Calculated properties

NiTiWO$_{6}$ (P4$_{2}$nm), temperature: 300, grain: 50 by Boltzmann equation in the hybrid HSE06 -> mean relative phonon linewidth at 300 K (BTE, HSE06) 2.80 %, coherence (tunnelling) conductivity normalised to total κ$_{L}$ at 300 K (HSE06 + BTE) 11.09 %
CaFeOSe (Pnma), temperature: 300 by Boltzmann equation in the hybrid HSE06 -> mean relative phonon linewidth at 300 K (BTE, HSE06) 1.56 %, coherence (tunnelling) conductivity normalised to total κ$_{L}$ at 300 K (HSE06 + BTE) 3.28 %
SrGa2Sb2O7 (R32) by Boltzmann equation in the hybrid HSE06 -> mean relative phonon linewidth at 300 K (BTE, HSE06) 22.24 %
Sn2Te3 (Pnma), temperature: 300 by Boltzmann equation in the hybrid HSE06+D3 (remark: relaxed again to an a axis 11% shorter than its try's) -> mean relative phonon linewidth at 300 K (BTE, HSE06) 3.19 %, coherence (tunnelling) conductivity normalised to total κ$_{L}$ at 300 K (HSE06 + BTE) 17.54 %
ScV2O6 (P21/c), temperature: 300, grain: 50 by Boltzmann equation in the hybrid HSE06 -> mean relative phonon linewidth at 300 K (BTE, HSE06) 2.04 %, coherence (tunnelling) conductivity normalised to total κ$_{L}$ at 300 K (HSE06 + BTE) 19.01 %
Mg(BF$_{4}$)F (C2/c) by Boltzmann equation in the hybrid HSE06 -> mean relative phonon linewidth at 300 K (BTE, HSE06) 14.55 %
Y2CTe (R-3m), temperature: 300 by Boltzmann equation in the hybrid HSE06 -> mean relative phonon linewidth at 300 K (BTE, HSE06) 2.43 %, coherence (tunnelling) conductivity normalised to total κ$_{L}$ at 300 K (HSE06 + BTE) 2.42 %
K$_{2}$Hg$_{3}$F$_{8}$ (C2/m) by Boltzmann equation in the hybrid HSE06 -> mean relative phonon linewidth at 300 K (BTE, HSE06) 18.72 %
cubic rubidium nickel fluoride, temperature: 300, grain: 20 by Boltzmann equation in the hybrid HSE06 -> mean relative phonon linewidth at 300 K (BTE, HSE06) 2.98 %, coherence (tunnelling) conductivity normalised to total κ$_{L}$ at 300 K (HSE06 + BTE) 5.66 %
SrLaZnRuO$_{6}$ (P2$_{1}$), temperature: 300 by Boltzmann equation in the hybrid HSE06 -> mean relative phonon linewidth at 300 K (BTE, HSE06) 3.28 %, coherence (tunnelling) conductivity normalised to total κ$_{L}$ at 300 K (HSE06 + BTE) 16.08 %
Zn4B6O13 (I-43m) by Boltzmann equation in the hybrid HSE06 -> mean relative phonon linewidth at 300 K (BTE, HSE06) 0.81 %
CuMnCl$_{3}$ (R$\bar{3}$), temperature: 300 by Boltzmann equation in the hybrid HSE06+D3 -> mean relative phonon linewidth at 300 K (BTE, HSE06) 7.67 %, coherence (tunnelling) conductivity normalised to total κ$_{L}$ at 300 K (HSE06 + BTE) 10.49 %
pyrochlore yttrium hafnate (Fd$\bar{3}$m) by Boltzmann equation in the hybrid HSE06 -> mean relative phonon linewidth at 300 K (BTE, HSE06) 25.22 %
Ag$_{2}$CuAsSe$_{4}$ (I$\bar{4}$), temperature: 300 by Boltzmann equation in the hybrid HSE06 -> mean relative phonon linewidth at 300 K (BTE, HSE06) 9.40 %
ordered Hg$_{0.75}$Cd$_{0.25}$Te (P$\bar{4}$3m), temperature: 300 by Boltzmann equation in the hybrid HSE06 -> mean relative phonon linewidth at 300 K (BTE, HSE06) 6.08 %
LiSnTe$_{2}$ (C2/c) by Boltzmann equation in the hybrid HSE06 -> mean relative phonon linewidth at 300 K (BTE, HSE06) 11.32 %
KGdS$_{2}$ (R$\bar{3}$m), temperature: 300 by Boltzmann equation in the hybrid HSE06 -> mean relative phonon linewidth at 300 K (BTE, HSE06) 1.92 %
ordered Hg$_{0.5}$Zn$_{0.5}$SnAs$_{2}$ (I$\bar{4}$), temperature: 300 by Boltzmann equation in the hybrid HSE06 -> mean relative phonon linewidth at 300 K (BTE, HSE06) 1.34 %